PBEsol predicts that MnFeH2 (P4/mmm, #123) has an atomic volume of 6.0 Å3/atom.